Computed values

amorphous Ga-Zn oxide (Ga:Zn = 1:2), Zn atom (with a share of the trapped electrons; neighbours O at 1.99, 2.03 and 2.10 Å; nearest metal Zn at 2.64 Å; 2.45 Å from the defect) at interstitial H (charge -1; as a hydroxyl; nearest metals Zn at 2.4 Å, Zn at 2.6 Å, Zn at 2.6 Å, Zn at 2.6 Å and Zn at 2.7 Å) by HSE06 ΔSCF on r²SCAN geometries (remark: not checked against measurements; a learned potential made the glass; metals trap two of the electrons, and in HSE06 such forms are almost never as stable as charge +1; includes a lasting rearrangement of the glass; without the cell's charged background, about 0.2 eV higher per unit of positive charge) → zinc 2p core-level binding energy minus its mean value in the film without defects -0.02 eV
low-density amorphous InGaZnO4 (4.75 g/cm³), Zn atom (neighbours O at 1.88, 1.89 and 1.92 Å; nearest metal Ga at 3.04 Å; 2.85 Å from the defect) at an O vacancy (charge +2; the missing O was bonded to 1 In and 3 Zn; nearest metals Zn at 2.0 Å, Zn at 2.5 Å, In at 2.5 Å, Zn at 2.9 Å and Zn at 3.2 Å) by LAK ΔSCF on r²SCAN geometries (remark: not checked against measurements; a learned potential made the glass; without the cell's charged background, about 0.2 eV higher per unit of positive charge) → zinc 2p core-level binding energy minus its mean value in the film without defects 0.80 eV